Calculated properties

LDA gives Ag4LiZn3 intermetallic (No. 229) an electronic DOS in a window of about ±0.4 eV centered on the Fermi energy of 0.290 states/eV per atom. PBEsol predicts that the (110) surface of rock-salt BaTe (Fm-3m) (22.6 Å film) (remark: doubtful: it includes the strain energy of another functional's geometry) has a specific surface energy of 0.56 J m-2.